First-principles data

When Ca3Ni4Sn4 (space group I-43m, no. 217) is calculated with DFT-PBEsol, the D(E) averaged from about 0.4 eV below to about 0.4 eV above EF is 0.619 states/eV per atom. When Mg2CdAg3Cu2 (space group C222) is calculated with DFT-PBEsol, the D(E) averaged from about 0.4 eV below to about 0.4 eV above EF is 0.292 states/eV per atom and the ΔE_mix vs. I4/mmm MgAg2Cu and I4/mmm MgCd2Cu is -12.13 meV/atom. We ran r2SCAN+SOC on Zr substituting for Y in Y2Al3Si2 (space group C2/m) (1 in 8) and found that its D(E) averaged from about 0.4 eV below to about 0.4 eV above EF is 0.261 states/eV per atom. We ran DFT (r2SCAN) on ZrTi5C6 (space group P-3m1, no. 164) and found that its D(E) averaged from about 0.4 eV below to about 0.4 eV above EF is 0.142 states/eV per atom. When Sc4GeS2 (space group P2_1/m, no. 11) is calculated with HSEsol, the D(E) averaged from about 0.4 eV below to about 0.4 eV above EF is 0.464 states/eV per atom. When a neutral Ni vacancy in La2FeNiGe4 (space group Amm2) (32-atom cell) is calculated with DFT (r2SCAN), the D(E) averaged from about 0.4 eV below to about 0.4 eV above EF is 0.507 states/eV per atom, the spin polarization near the Fermi level is -20.10 %, the net magnetic moment of the simulation cell (spin only) is 9.81 μ_B and the largest local spin magnetic moment μ_spin is 2.452 μ_B. We ran DFT-PBEsol on Fe at the Mn position (next to 6 Al and 6 Mn) in γ2-Mn5Al8 (1 in 10) and found that its D(E) averaged from about 0.4 eV below to about 0.4 eV above EF is 0.666 states/eV per atom, its spin polarization near the Fermi level is -9.74 %, its net magnetic moment of the simulation cell (spin only) is 2.192 μ_B and its largest local spin magnetic moment μ_spin is 1.039 μ_B. We ran vdW-DF2 on ordered Sr4.5Ca0.5Si3 (space group C2/m, no. 12) and found that its D(E) averaged from about 0.4 eV below to about 0.4 eV above EF is 0.553 states/eV per atom. When Zr3Ti3GaSb2 (space group P-62m, no. 189) is calculated with MS0, the D(E) averaged from about 0.4 eV below to about 0.4 eV above EF is 0.528 states/eV per atom. When Co21B6Ge2 (space group Fm-3m, no. 225) is calculated with DFT (r2SCAN), the D(E) averaged from about 0.4 eV below to about 0.4 eV above EF is 0.868 states/eV per atom, the spin polarization near the Fermi level is -55.65 % and the largest local spin magnetic moment μ_spin is 1.960 μ_B. When a neutral Ta vacancy defect (next to 1 Mo and 7 W) in Ta6W5Mo (space group Immm, no. 71) (24-atom cell) is calculated with HSEsol, the D(E) averaged from about 0.4 eV below to about 0.4 eV above EF is 0.690 states/eV per atom. When a neutral Rh vacancy defect in RhPt3Al4 (space group R3, no. 146) (32-atom cell) is calculated with DFT-PBEsol, the D(E) averaged from about 0.4 eV below to about 0.4 eV above EF is 0.374 states/eV per atom. We ran hybrid DFT (HSE06) on a neutral In antisite on the As site in In3As2Sb (space group P-3m1, no. 164) (24-atom cell) and found that its D(E) averaged from about 0.4 eV below to about 0.4 eV above EF is 0.393 states/eV per atom. When YNi2Zn4 (space group P4_2/mnm, no. 136) is calculated with DFT (LDA), the D(E) averaged from about 0.4 eV below to about 0.4 eV above EF is 0.435 states/eV per atom. When P at the C position (next to 2 Mo, 1 Ti and 3 Zr) in Zr2TiMoC4 (space group P-1, no. 2) (1 in 16) is calculated with r2SCAN+SOC, the D(E) averaged from about 0.4 eV below to about 0.4 eV above EF is 0.286 states/eV per atom. When P at the Ge position (next to 4 Si) in ordered SnSi2.5Ge1.5C2 (space group Cm, no. 8) (16.7% P) is calculated with vdW-DF3-opt2, the D(E) averaged from about 0.4 eV below to about 0.4 eV above EF is 0.201 states/eV per atom.